Computed values

Compound & Space group & Functional & Remark & ΔH_mix relative to Sr₃Sn₅ (Cmcm) and Ca₃Sn₅ (Cmcm) [meV/atom] \\
\hline
ordered Sr₂.₅Ca₀.₅Sn₅ & Amm2, orthorhombic & LDA & doubtful: it includes the strain energy of another functional's geometry & -0.170 \\